Calculated properties

rigid-ion Morse (force field) run on ordered Mg0.5Zn0.5O in P3m1, (0001) plane strained biaxially by +1.5% finished: E(ε) − E(0) = 3.818 meV atom⁻¹, average of the two in-plane principal stresses (tension taken as positive) = 3.390 GPa
PET-MAD-S 1.6 (machine-learned potential) run on ordered Sc0.5Ga0.5N in C2/m, (001) plane strained biaxially by +3% finished: E(ε) − E(0) = 21.73 meV atom⁻¹, average of the two in-plane principal stresses (tension taken as positive) = 10.36 GPa
MACE-MPA-0+D3(BJ) (machine-learned potential) run on PtHfS2Se2 in P3m1, uniaxial [1-100] strain of -1% finished: E(ε) − E(0) = 0.734 meV atom⁻¹, uniaxial stress σ (positive in tension) = -1.102 GPa
PET-OMat-S (machine-learned potential) run on ordered BaCuP0.5Sb0.5 in P-6m2, (0001) plane strained biaxially by +2% finished: E(ε) − E(0) = 6.458 meV atom⁻¹, average of the two in-plane principal stresses (tension taken as positive) = 1.891 GPa
DFT (PBE) run on Al2Sc2Y3N7 in R3m, (0001) plane strained biaxially by -1% finished: E(ε) − E(0) = 3.263 meV atom⁻¹, average of the two in-plane principal stresses (tension taken as positive) = -4.302 GPa
PET-OMAD-S (machine-learned potential) run on ordered Na0.5Li0.5S in P6_3/mmc, (0001) plane strained biaxially by +3% finished: E(ε) − E(0) = 7.202 meV atom⁻¹, average of the two in-plane principal stresses (tension taken as positive) = 1.931 GPa
CHGNet 0.3.0+D3(BJ) (machine-learned potential) run on tetragonal hafnium(IV) oxide, +2% biaxial strain in (110), no Poisson relaxation finished: E(ε) − E(0) = 12.75 meV atom⁻¹, average of the two in-plane principal stresses (tension taken as positive) = 8.688 GPa
DFT (PBEsol) run on ordered In0.75Al0.25P0.5As0.5 in Cm, (100) plane strained biaxially by +4.5% finished: E(ε) − E(0) = 39.21 meV atom⁻¹, average of the two in-plane principal stresses (tension taken as positive) = 5.314 GPa